Computed values

## (101) face of α-cristobalite (SiO2) bearing 4.9 single silanols (≡Si–OH) per square nanometre, reaction O-GeCl3* + H2O → O-GeCl2(OH)* + HCl (co-reactant's ligand exchange; following O-H* + GeCl4 → O-GeCl3* + HCl; the grafted Ge is bonded to one O of the surface), cell area 1.63 nm²
HSE06-D3(BJ)//r2SCAN+rVV10 results
E_LUMO of the reacted slab vs. vacuum (any gas-phase product removed): -2.25 eV